Calculated properties

La2H5 (I41/amd), r2SCAN structure; PBEsol + Boltzmann transport with a constant mean free path (remark: not checked against measurements); transverse orbital magnetoresistance Δρ/ρ (averaged over three axes, with field times mean free path at 100 T nm) 1.4 %; transverse orbital magnetoresistance Δρ/ρ (averaged over three axes, with field times mean free path at 1000 T nm) 37 %; longitudinal orbital magnetoresistance Δρ/ρ (averaged over three axes, with field times mean free path at 100 T nm) 0.30 %; longitudinal orbital magnetoresistance Δρ/ρ (averaged over three axes, with field times mean free path at 1000 T nm) 8.3 %
NbRuB (Pmma, #51), relaxed using the r2SCAN functional, b the shortest axis and a the longest; HSE06 + Boltzmann transport with a constant mean free path (remark: not checked against measurements); transverse orbital magnetoresistance Δρ/ρ (averaged over three axes, with field times mean free path at 100 T nm) 1.6 %; transverse orbital magnetoresistance Δρ/ρ (averaged over three axes, with field times mean free path at 1000 T nm) 47 %; longitudinal orbital magnetoresistance Δρ/ρ (averaged over three axes, with field times mean free path at 100 T nm) 0.68 %; longitudinal orbital magnetoresistance Δρ/ρ (averaged over three axes, with field times mean free path at 1000 T nm) 11 %
Cu3SbSe4 (I-42m), r2SCAN structure; PBEsol + Boltzmann transport with a constant mean free path (remark: not checked against measurements); transverse orbital magnetoresistance Δρ/ρ (averaged over three axes, with field times mean free path at 100 T nm) 2.2 %; transverse orbital magnetoresistance Δρ/ρ (averaged over three axes, with field times mean free path at 1000 T nm) 63 %; longitudinal orbital magnetoresistance Δρ/ρ (averaged over three axes, with field times mean free path at 100 T nm) 2.1 %; longitudinal orbital magnetoresistance Δρ/ρ (averaged over three axes, with field times mean free path at 1000 T nm) 36 %
CaGaGe (P63/mmc, #194), geometry optimized at the r²SCAN level; r2SCAN + Boltzmann transport with a constant mean free path (remark: not checked against measurements); transverse orbital magnetoresistance Δρ/ρ (averaged over three axes, with field times mean free path at 100 T nm) 1.1 %; transverse orbital magnetoresistance Δρ/ρ (averaged over three axes, with field times mean free path at 1000 T nm) 45 %; longitudinal orbital magnetoresistance Δρ/ρ (averaged over three axes, with field times mean free path at 100 T nm) 0.36 %; longitudinal orbital magnetoresistance Δρ/ρ (averaged over three axes, with field times mean free path at 1000 T nm) 12 %
BaCuSn2 (Cmcm), r2SCAN structure, axes c < a < b; r2SCAN + Boltzmann transport with a constant mean free path (remark: not checked against measurements); transverse orbital magnetoresistance Δρ/ρ (averaged over three axes, with field times mean free path at 100 T nm) 3.8 %; transverse orbital magnetoresistance Δρ/ρ (averaged over three axes, with field times mean free path at 1000 T nm) 85 %; longitudinal orbital magnetoresistance Δρ/ρ (averaged over three axes, with field times mean free path at 100 T nm) 1.7 %; longitudinal orbital magnetoresistance Δρ/ρ (averaged over three axes, with field times mean free path at 1000 T nm) 22 %
SrNi4Sn2 (I4/mcm, #140), geometry optimized at the r²SCAN level; r2SCAN with spin–orbit coupling + Boltzmann transport with a constant mean free path (remark: not checked against measurements); transverse orbital magnetoresistance Δρ/ρ (averaged over three axes, with field times mean free path at 100 T nm) 3.1 %; transverse orbital magnetoresistance Δρ/ρ (averaged over three axes, with field times mean free path at 1000 T nm) 55 %; longitudinal orbital magnetoresistance Δρ/ρ (averaged over three axes, with field times mean free path at 100 T nm) 1.5 %; longitudinal orbital magnetoresistance Δρ/ρ (averaged over three axes, with field times mean free path at 1000 T nm) 24 %
B2 nickel monoaluminide (Pm-3m, #221), geometry optimized at the r²SCAN level; PBEsol + Boltzmann transport with a constant mean free path (remark: not checked against measurements); transverse orbital magnetoresistance Δρ/ρ (averaged over three axes, with field times mean free path at 100 T nm) 0.45 %; transverse orbital magnetoresistance Δρ/ρ (averaged over three axes, with field times mean free path at 1000 T nm) 12 %; longitudinal orbital magnetoresistance Δρ/ρ (averaged over three axes, with field times mean free path at 100 T nm) 0.11 %; longitudinal orbital magnetoresistance Δρ/ρ (averaged over three axes, with field times mean free path at 1000 T nm) 4.8 %
ε-Cu3Sn (Pmmn), r2SCAN structure, axes a < c < b; r2SCAN with spin–orbit coupling + Boltzmann transport with a constant mean free path (remark: not checked against measurements); transverse orbital magnetoresistance Δρ/ρ (averaged over three axes, with field times mean free path at 100 T nm) 2.8 %; transverse orbital magnetoresistance Δρ/ρ (averaged over three axes, with field times mean free path at 1000 T nm) 53 %; longitudinal orbital magnetoresistance Δρ/ρ (averaged over three axes, with field times mean free path at 100 T nm) 1.1 %; longitudinal orbital magnetoresistance Δρ/ρ (averaged over three axes, with field times mean free path at 1000 T nm) 21 %
LuAu3Al7 (R-3c, #167), geometry optimized at the r²SCAN level; PBEsol + Boltzmann transport with a constant mean free path (remark: not checked against measurements); transverse orbital magnetoresistance Δρ/ρ (averaged over three axes, with field times mean free path at 100 T nm) 2.3 %; transverse orbital magnetoresistance Δρ/ρ (averaged over three axes, with field times mean free path at 1000 T nm) 53 %; longitudinal orbital magnetoresistance Δρ/ρ (averaged over three axes, with field times mean free path at 100 T nm) 1.6 %; longitudinal orbital magnetoresistance Δρ/ρ (averaged over three axes, with field times mean free path at 1000 T nm) 33 %
cubic BaPtAs, geometry optimized at the r²SCAN level; PBEsol + Boltzmann transport with a constant mean free path (remark: not checked against measurements; without dispersion, so weakly bound layers or chains may lie too far apart); transverse orbital magnetoresistance Δρ/ρ (averaged over three axes, with field times mean free path at 100 T nm) 3.0 %; transverse orbital magnetoresistance Δρ/ρ (averaged over three axes, with field times mean free path at 1000 T nm) 160 %; longitudinal orbital magnetoresistance Δρ/ρ (averaged over three axes, with field times mean free path at 100 T nm) 0.38 %; longitudinal orbital magnetoresistance Δρ/ρ (averaged over three axes, with field times mean free path at 1000 T nm) 5.5 %
Au3Cd (Pm-3m, #221), geometry optimized at the r²SCAN level; LAK + Boltzmann transport with a constant mean free path (remark: not checked against measurements); transverse orbital magnetoresistance Δρ/ρ (averaged over three axes, with field times mean free path at 100 T nm) 2.6 %; transverse orbital magnetoresistance Δρ/ρ (averaged over three axes, with field times mean free path at 1000 T nm) 43 %; longitudinal orbital magnetoresistance Δρ/ρ (averaged over three axes, with field times mean free path at 100 T nm) 1.5 %; longitudinal orbital magnetoresistance Δρ/ρ (averaged over three axes, with field times mean free path at 1000 T nm) 18 %
LiBaGe2 (Pnma, #62), structure optimized with r2SCAN, axes chosen so that c > a > b; HSE06 + Boltzmann transport with a constant mean free path (remark: not checked against measurements); transverse orbital magnetoresistance Δρ/ρ (averaged over three axes, with field times mean free path at 100 T nm) 0.66 %; transverse orbital magnetoresistance Δρ/ρ (averaged over three axes, with field times mean free path at 1000 T nm) 32 %; longitudinal orbital magnetoresistance Δρ/ρ (averaged over three axes, with field times mean free path at 100 T nm) 0.48 %; longitudinal orbital magnetoresistance Δρ/ρ (averaged over three axes, with field times mean free path at 1000 T nm) 18 %
BaGaGe (P63/mmc, #194), geometry optimized at the r²SCAN level; r2SCAN with spin–orbit coupling + Boltzmann transport with a constant mean free path (remark: not checked against measurements); transverse orbital magnetoresistance Δρ/ρ (averaged over three axes, with field times mean free path at 100 T nm) 3.4 %; transverse orbital magnetoresistance Δρ/ρ (averaged over three axes, with field times mean free path at 1000 T nm) 78 %; longitudinal orbital magnetoresistance Δρ/ρ (averaged over three axes, with field times mean free path at 100 T nm) 0.16 %; longitudinal orbital magnetoresistance Δρ/ρ (averaged over three axes, with field times mean free path at 1000 T nm) 2.9 %
BaAl2 (Fd-3m, #227), geometry optimized at the r²SCAN level; LAK + Boltzmann transport with a constant mean free path (remark: not checked against measurements); transverse orbital magnetoresistance Δρ/ρ (averaged over three axes, with field times mean free path at 100 T nm) 1.2 %; transverse orbital magnetoresistance Δρ/ρ (averaged over three axes, with field times mean free path at 1000 T nm) 40 %; longitudinal orbital magnetoresistance Δρ/ρ (averaged over three axes, with field times mean free path at 100 T nm) 0.44 %; longitudinal orbital magnetoresistance Δρ/ρ (averaged over three axes, with field times mean free path at 1000 T nm) 7.0 %
TiAs (titanium arsenide) (P63/mmc, #194), geometry optimized at the r²SCAN level; LAK + Boltzmann transport with a constant mean free path (remark: not checked against measurements); transverse orbital magnetoresistance Δρ/ρ (averaged over three axes, with field times mean free path at 100 T nm) 2.7 %; transverse orbital magnetoresistance Δρ/ρ (averaged over three axes, with field times mean free path at 1000 T nm) 61 %; longitudinal orbital magnetoresistance Δρ/ρ (averaged over three axes, with field times mean free path at 100 T nm) 1.5 %; longitudinal orbital magnetoresistance Δρ/ρ (averaged over three axes, with field times mean free path at 1000 T nm) 21 %
MgRh6As4 (P-6m2, #187), geometry optimized at the r²SCAN level; HSE06 + Boltzmann transport with a constant mean free path (remark: not checked against measurements); transverse orbital magnetoresistance Δρ/ρ (averaged over three axes, with field times mean free path at 100 T nm) 3.6 %; transverse orbital magnetoresistance Δρ/ρ (averaged over three axes, with field times mean free path at 1000 T nm) 84 %; longitudinal orbital magnetoresistance Δρ/ρ (averaged over three axes, with field times mean free path at 100 T nm) 2.3 %; longitudinal orbital magnetoresistance Δρ/ρ (averaged over three axes, with field times mean free path at 1000 T nm) 26 %